Computed values

4H-SiC (P63mc), Ti on Si's site, 4H polytype, quasi-cubic (k) Si site, neutral, 1e20 defects/cm³; r2SCAN + T-matrix and Boltzmann transport (remark: this method missed its lab check); average phonon-defect scattering rate at 2 THz due to force-constant changes only 0.16 ns⁻¹; average phonon-defect scattering rate at 3 THz due to force-constant changes only 0.81 ns⁻¹; average phonon-defect scattering rate at 4 THz due to force-constant changes only 2.7 ns⁻¹; average phonon-defect scattering rate at 6 THz due to force-constant changes only 23 ns⁻¹; average phonon-defect scattering rate at 8 THz due to force-constant changes only 97 ns⁻¹; average phonon-defect scattering rate at 12 THz due to force-constant changes only 30 ns⁻¹
corundum (Al2O3), Si_O center, charge state +4, off-site Si (interstitial–vacancy-like), free-carrier scattering neglected, defect concentration 1×10²⁰ cm⁻³; PBEsol (partly with r2SCAN force constants) + T-matrix and Boltzmann transport (remark: the same calculation in r2SCAN missed its lab check on dopants that give free carriers; the defect's scattering is probably a little low); average phonon-defect scattering rate at 2 THz due to force-constant changes only 4.1 ns⁻¹; average phonon-defect scattering rate at 3 THz due to force-constant changes only 27 ns⁻¹; average phonon-defect scattering rate at 4 THz due to force-constant changes only 230 ns⁻¹; average phonon-defect scattering rate at 6 THz due to force-constant changes only 330 ns⁻¹; average phonon-defect scattering rate at 8 THz due to force-constant changes only 290 ns⁻¹; average phonon-defect scattering rate at 12 THz due to force-constant changes only 290 ns⁻¹
monoclinic Ga2O3, Cl_O center, threefold-coordinated O site with two octahedral Ga neighbors, +1 charge state, free-carrier scattering neglected, defect concentration 1 × 10²⁰ cm⁻³; r2SCAN + T-matrix and Boltzmann transport (remark: this method missed its lab check on dopants that give free carriers; the defect's scattering is probably a little low; the longest shear waves are probably too slow); average phonon-defect scattering rate at 1 THz due to force-constant changes only 0.14 ns⁻¹
cubic BAs (F-43m), interstitial Si, charge +2, no free-carrier scattering, 1e20 defects/cm³; r2SCAN + T-matrix and Boltzmann transport (remark: this method missed its lab check on dopants that give free carriers); average phonon-defect scattering rate at 1.5 THz due to force-constant changes only 0.22 ns⁻¹; average phonon-defect scattering rate at 2 THz due to force-constant changes only 0.76 ns⁻¹; average phonon-defect scattering rate at 3 THz due to force-constant changes only 5.4 ns⁻¹; average phonon-defect scattering rate at 4 THz due to force-constant changes only 43 ns⁻¹; average phonon-defect scattering rate at 6 THz due to force-constant changes only 120 ns⁻¹; average phonon-defect scattering rate at 8 THz due to force-constant changes only 97 ns⁻¹
diamond (C), Al_i center, -1 charge state, 1 × 10²⁰ defects per cm³, excluding phonon scattering by free carriers; PBEsol (partly with r2SCAN force constants) + T-matrix and Boltzmann transport (remark: the same calculation in r2SCAN missed its lab check on dopants that give free carriers; from a small supercell, whose images affect the defect strongly); average phonon-defect scattering rate at 4 THz due to force-constant changes only 0.87 ns⁻¹; average phonon-defect scattering rate at 6 THz due to force-constant changes only 5.1 ns⁻¹; average phonon-defect scattering rate at 8 THz due to force-constant changes only 20 ns⁻¹; average phonon-defect scattering rate at 12 THz due to force-constant changes only 150 ns⁻¹; average phonon-defect scattering rate at 16 THz due to force-constant changes only 230 ns⁻¹; average phonon-defect scattering rate at 24 THz due to force-constant changes only 230 ns⁻¹
w-AlN, Mo_Al center, +3 charge state, 1 × 10²⁰ defects per cm³, excluding phonon scattering by free carriers; HSE06 (partly with r2SCAN force constants) + T-matrix and Boltzmann transport (remark: the same calculation in r2SCAN missed its lab check on dopants that give free carriers; the defect's scattering is probably a little low; from a small supercell, whose images affect the defect strongly); average phonon-defect scattering rate at 2 THz due to force-constant changes only 0.42 ns⁻¹; average phonon-defect scattering rate at 3 THz due to force-constant changes only 2.1 ns⁻¹; average phonon-defect scattering rate at 4 THz due to force-constant changes only 6.2 ns⁻¹; average phonon-defect scattering rate at 6 THz due to force-constant changes only 32 ns⁻¹; average phonon-defect scattering rate at 8 THz due to force-constant changes only 110 ns⁻¹; average phonon-defect scattering rate at 12 THz due to force-constant changes only 160 ns⁻¹
alpha-Ge, H_Ge center, charge state -3, off-site H (interstitial–vacancy-like), free-carrier scattering neglected, defect concentration 1×10²⁰ cm⁻³; r2SCAN + T-matrix and Boltzmann transport (remark: this method missed its lab check on dopants that give free carriers; rough, as its electronic state depends on the k-points; rough, as an atom is too loosely held to be harmonic; sensitive to a small gap between the defect's levels); average phonon-defect scattering rate at 0.5 THz due to force-constant changes only 0.70 ns⁻¹; average phonon-defect scattering rate at 1 THz due to force-constant changes only 13 ns⁻¹; average phonon-defect scattering rate at 1.5 THz due to force-constant changes only 44 ns⁻¹; average phonon-defect scattering rate at 2 THz due to force-constant changes only 120 ns⁻¹; average phonon-defect scattering rate at 3 THz due to force-constant changes only 84 ns⁻¹; average phonon-defect scattering rate at 4 THz due to force-constant changes only 140 ns⁻¹
zinc-blende InP, Ge_P center, -1 charge state, 1 × 10²⁰ defects per cm³, excluding phonon scattering by free carriers; r2SCAN + T-matrix and Boltzmann transport (remark: this method missed its lab check on dopants that give free carriers; the defect's scattering is probably a little low); average phonon-defect scattering rate at 0.5 THz due to force-constant changes only 0.0062 ns⁻¹; average phonon-defect scattering rate at 1 THz due to force-constant changes only 0.16 ns⁻¹; average phonon-defect scattering rate at 1.5 THz due to force-constant changes only 3.5 ns⁻¹; average phonon-defect scattering rate at 2 THz due to force-constant changes only 30 ns⁻¹; average phonon-defect scattering rate at 3 THz due to force-constant changes only 23 ns⁻¹
zinc-blende GeSi (F-43m), Be on Ge's site, ordered model, charge -2, no free-carrier scattering, 1e20 defects/cm³; r2SCAN + T-matrix and Boltzmann transport (remark: this method missed its lab check on dopants that give free carriers; the real, disordered material conducts heat much less well); average phonon-defect scattering rate at 0.5 THz due to force-constant changes only 0.0031 ns⁻¹; average phonon-defect scattering rate at 1 THz due to force-constant changes only 0.049 ns⁻¹; average phonon-defect scattering rate at 1.5 THz due to force-constant changes only 0.26 ns⁻¹; average phonon-defect scattering rate at 2 THz due to force-constant changes only 1.0 ns⁻¹; average phonon-defect scattering rate at 3 THz due to force-constant changes only 9.9 ns⁻¹; average phonon-defect scattering rate at 4 THz due to force-constant changes only 10 ns⁻¹
B4 ZnO, Ta_Zn center, +3 charge state, 1 × 10²⁰ defects per cm³, excluding phonon scattering by free carriers; HSE06 (partly with r2SCAN force constants) + T-matrix and Boltzmann transport (remark: the same calculation in r2SCAN missed its lab check on dopants that give free carriers; the defect's scattering is probably a little low; the longest shear waves are probably too slow); average phonon-defect scattering rate at 0.5 THz due to force-constant changes only 0.43 ns⁻¹; average phonon-defect scattering rate at 1 THz due to force-constant changes only 4.7 ns⁻¹
cubic GaAs, Al_i center, +1 charge state, 1 × 10²⁰ defects per cm³, excluding phonon scattering by free carriers; HSE06 (partly with r2SCAN force constants) + T-matrix and Boltzmann transport (remark: the same calculation in r2SCAN missed its lab check on dopants that give free carriers; the defect's scattering is probably a little low); average phonon-defect scattering rate at 0.5 THz due to force-constant changes only 0.034 ns⁻¹; average phonon-defect scattering rate at 1 THz due to force-constant changes only 0.78 ns⁻¹; average phonon-defect scattering rate at 1.5 THz due to force-constant changes only 16 ns⁻¹; average phonon-defect scattering rate at 2 THz due to force-constant changes only 82 ns⁻¹; average phonon-defect scattering rate at 3 THz due to force-constant changes only 78 ns⁻¹; average phonon-defect scattering rate at 4 THz due to force-constant changes only 110 ns⁻¹
c-Si, W_i center, neutral, defect concentration 1 × 10²⁰ cm⁻³; HSE06 (partly with r2SCAN force constants) + T-matrix and Boltzmann transport (remark: the same calculation in r2SCAN missed its lab check; from a small supercell, whose images affect the defect strongly); average phonon-defect scattering rate at 1 THz due to force-constant changes only 0.034 ns⁻¹; average phonon-defect scattering rate at 1.5 THz due to force-constant changes only 0.21 ns⁻¹; average phonon-defect scattering rate at 2 THz due to force-constant changes only 0.96 ns⁻¹; average phonon-defect scattering rate at 3 THz due to force-constant changes only 27 ns⁻¹; average phonon-defect scattering rate at 4 THz due to force-constant changes only 160 ns⁻¹; average phonon-defect scattering rate at 6 THz due to force-constant changes only 160 ns⁻¹
zinc-blende BN, La_B center, neutral, defect concentration 1 × 10²⁰ cm⁻³; r2SCAN + T-matrix and Boltzmann transport (remark: this method missed its lab check); average phonon-defect scattering rate at 3 THz due to force-constant changes only 0.75 ns⁻¹; average phonon-defect scattering rate at 4 THz due to force-constant changes only 2.6 ns⁻¹; average phonon-defect scattering rate at 6 THz due to force-constant changes only 17 ns⁻¹; average phonon-defect scattering rate at 8 THz due to force-constant changes only 81 ns⁻¹; average phonon-defect scattering rate at 12 THz due to force-constant changes only 280 ns⁻¹; average phonon-defect scattering rate at 16 THz due to force-constant changes only 170 ns⁻¹
cubic MgO (Fm-3m), Ni_Mg center, +2 charge state, 1 × 10²⁰ defects per cm³, excluding phonon scattering by free carriers; r2SCAN + T-matrix and Boltzmann transport (remark: this method missed its lab check on dopants that give free carriers; the defect's scattering is probably a little low); average phonon-defect scattering rate at 2 THz due to force-constant changes only 0.092 ns⁻¹; average phonon-defect scattering rate at 3 THz due to force-constant changes only 0.43 ns⁻¹; average phonon-defect scattering rate at 4 THz due to force-constant changes only 1.6 ns⁻¹; average phonon-defect scattering rate at 6 THz due to force-constant changes only 29 ns⁻¹; average phonon-defect scattering rate at 8 THz due to force-constant changes only 91 ns⁻¹; average phonon-defect scattering rate at 12 THz due to force-constant changes only 140 ns⁻¹
wurtzite GaN (P63mc), Zr on Ga's site, charge +1, no free-carrier scattering, 1e20 defects/cm³; r2SCAN + T-matrix and Boltzmann transport (remark: this method missed its lab check on dopants that give free carriers; the defect's scattering is probably a little low); average phonon-defect scattering rate at 1 THz due to force-constant changes only 0.089 ns⁻¹; average phonon-defect scattering rate at 1.5 THz due to force-constant changes only 0.46 ns⁻¹; average phonon-defect scattering rate at 2 THz due to force-constant changes only 1.5 ns⁻¹; average phonon-defect scattering rate at 3 THz due to force-constant changes only 9.6 ns⁻¹; average phonon-defect scattering rate at 4 THz due to force-constant changes only 40 ns⁻¹; average phonon-defect scattering rate at 6 THz due to force-constant changes only 14 ns⁻¹
zinc-blende AlAs (F-43m), interstitial O, charge -2, no free-carrier scattering, 1e20 defects/cm³; r2SCAN + T-matrix and Boltzmann transport (remark: this method missed its lab check on dopants that give free carriers; the defect's scattering is probably a little low); average phonon-defect scattering rate at 0.5 THz due to force-constant changes only 0.041 ns⁻¹; average phonon-defect scattering rate at 1 THz due to force-constant changes only 0.72 ns⁻¹; average phonon-defect scattering rate at 1.5 THz due to force-constant changes only 3.9 ns⁻¹; average phonon-defect scattering rate at 2 THz due to force-constant changes only 15 ns⁻¹; average phonon-defect scattering rate at 3 THz due to force-constant changes only 97 ns⁻¹; average phonon-defect scattering rate at 4 THz due to force-constant changes only 140 ns⁻¹